Computed values

The complex formed by Ga-site Mn and Ga-site Sc (Mn_Ga–Sc_Ga) in wurtzite gallium nitride (charge 0, spin 2, about Cs symmetry, nucleus: Ga with 4 N at 1.94 to 1.96 Å, 3.12 Å from the atom with the most spin, mean of 2 alike) was studied in HSE06 hybrid DFT (remark: the isotropic part lacks core polarization), where its isotropic ⁶⁹Ga hyperfine coupling a equals 9.91 MHz and its axial ⁶⁹Ga hyperfine coupling b (A∥ = a + 2b) equals 0.72 MHz.
Within DD-PBE0 on HSE06 geometries, the complex formed by Ga-site In and an O vacancy defect (In_Ga–v_O) in beta-gallium(III) oxide (charge +1, spin 1/2, on the Ga site with 4 O at a mean 1.84 Å and the O site with 3 Ga at a mean 1.91 Å, about Cs symmetry, nucleus: Ga with 6 O at 1.92 to 2.08 Å, 3.53 Å from the atom with the most spin, mean of 2 alike) (remark: this charge is never the stable one; the isotropic part lacks core polarization) is found to have an isotropic ⁶⁹Ga hyperfine coupling a of 23.3 MHz and an axial ⁶⁹Ga hyperfine coupling b (A∥ = a + 2b) of 1.09 MHz.
Within HSE06 hybrid DFT, W on Ga's site in zinc-blende GaAs (space group F-43m) (charge +1, spin 1, about Td symmetry, nucleus: Ga with 4 As at 2.45 to 2.46 Å, 8.01 Å from the atom with the most spin, mean of 12 alike) (remark: the isotropic part lacks core polarization) is found to have an isotropic ⁶⁹Ga hyperfine coupling a of 2.08 MHz and an axial ⁶⁹Ga hyperfine coupling b (A∥ = a + 2b) of 0.13 MHz.